Calculated properties

* Ba₂CaCl₆ (space group P2₁/c, monoclinic): r²SCAN+rVV10 volumetric mass density 3.34 g cm⁻³, energy relative to the most stable decomposition products 42 meV per atom, energy of cohesion 4.53 eV/atom
* Sr₂MnWO₆ (space group P2₁/c, monoclinic): PBE volumetric mass density 6.45 g cm⁻³, energy relative to the most stable decomposition products 24 meV per atom, energy of cohesion 5.88 eV/atom; vs experiment: Sr2MnWO6 (cubic, (NH4)3FeF6 type, Fm-3m): density = 6.59 g/cm³ (calculated from lattice constant)
* FeV₂S₆ (space group P3̄1m, trigonal), nonmagnetic calculation: r2SCAN volumetric mass density 3.66 g cm⁻³, energy of cohesion 4.25 eV/atom, total density of states (TDOS) at EF 0.588 per eV per atom
* Hf₄Ni₃Au (space group Amm2, orthorhombic): r2SCAN volumetric mass density 13.27 g cm⁻³, energy relative to the most stable decomposition products 26 meV per atom, energy of cohesion 5.85 eV/atom, total density of states (TDOS) at EF 0.52 per eV per atom
* Mn₂O(AsO₄) (space group C2/c, monoclinic): r2SCAN volumetric mass density 4.46 g cm⁻³, energy relative to the most stable decomposition products 49 meV per atom, energy of cohesion 4.69 eV/atom
* Ni₅Zr₃Te₆ (space group P31m, trigonal): r²SCAN+rVV10 volumetric mass density 7.39 g cm⁻³, energy relative to the most stable decomposition products 12 meV per atom, energy of cohesion 4.78 eV/atom, total density of states (TDOS) at EF 0.06 per eV per atom
* Co₄Be₂AlB (space group I4/mmm, tetragonal): r2SCAN volumetric mass density 6.81 g cm⁻³, energy of cohesion 4.71 eV/atom, total density of states (TDOS) at EF 0.30 per eV per atom
* MnCuBe4 (space group F-43m): PBE volumetric mass density 4.62 g cm⁻³, energy relative to the most stable decomposition products 121 meV per atom, energy of cohesion 3.80 eV/atom, total density of states (TDOS) at EF 0.47 per eV per atom
* Zr4Co3Ni2Al3 (space group Amm2): r²SCAN+rVV10 volumetric mass density 6.96 g cm⁻³, energy relative to the most stable decomposition products 102 meV per atom, energy of cohesion 5.45 eV/atom, total density of states (TDOS) at EF 0.77 per eV per atom
* LaNiSiH (space group I4₁md, tetragonal): PBE volumetric mass density 6.02 g cm⁻³, energy relative to the most stable decomposition products 131 meV per atom, energy of cohesion 4.55 eV/atom, total density of states (TDOS) at EF 0.72 per eV per atom
* Cu₂SiP₂ (space group I4̄2d, tetragonal): HSEsol volumetric mass density 4.66 g cm⁻³, energy relative to the most stable decomposition products 16 meV per atom
* Sr₂AsH (space group R3̄m, rhombohedral): PBE volumetric mass density 3.73 g cm⁻³, energy relative to the most stable decomposition products 133 meV per atom, energy of cohesion 2.91 eV/atom
* K₂AgVSe₄ (space group Fddd, orthorhombic): PBE volumetric mass density 3.80 g cm⁻³, energy of cohesion 3.38 eV/atom
* Hg₃O₂I (space group P1̄, triclinic): r²SCAN+D4 volumetric mass density 9.21 g cm⁻³
* Os₂VSi (space group Fm3̄m, cubic): PBE volumetric mass density 14.32 g cm⁻³, energy relative to the most stable decomposition products 14 meV per atom, energy of cohesion 7.02 eV/atom, total density of states (TDOS) at EF 0.42 per eV per atom
* Se2Br3Cl (space group R3): r²SCAN+D4 volumetric mass density 3.77 g cm⁻³, energy relative to the most stable decomposition products 166 meV per atom
* ZrCoAs (space group Pnma, orthorhombic): LDA volumetric mass density 8.66 g cm⁻³, total density of states (TDOS) at EF 0.15 per eV per atom
* Cs₄V₂O₇ (space group C2/m, monoclinic): r2SCAN volumetric mass density 4.37 g cm⁻³, energy relative to the most stable decomposition products -14 meV per atom, energy of cohesion 4.93 eV/atom
* Na₂MoSiF₆ (space group Fm3̄m, cubic): HSE06 volumetric mass density 2.68 g cm⁻³
* Cs₃Sb₂Te₃ (space group R3, rhombohedral): r²SCAN+rVV10 volumetric mass density 4.38 g cm⁻³, energy relative to the most stable decomposition products 75 meV per atom, energy of cohesion 2.71 eV/atom
* MnU2O6 (space group Immm): r²SCAN+rVV10 volumetric mass density 9.44 g cm⁻³, energy relative to the most stable decomposition products 23 meV per atom, energy of cohesion 6.80 eV/atom
* Co3Fe3O8 (space group R-3m): r2SCAN volumetric mass density 5.48 g cm⁻³, energy relative to the most stable decomposition products 40 meV per atom, energy of cohesion 5.10 eV/atom, total density of states (TDOS) at EF 0.13 per eV per atom
* SbCH₃Cl₂ (space group Pm, monoclinic): r²SCAN+rVV10 volumetric mass density 2.09 g cm⁻³, energy of cohesion 3.34 eV/atom
* PtAu₃Sn₆ (space group P3m1, trigonal): r2SCAN volumetric mass density 10.54 g cm⁻³, energy of cohesion 3.74 eV/atom, total density of states (TDOS) at EF 0.333 per eV per atom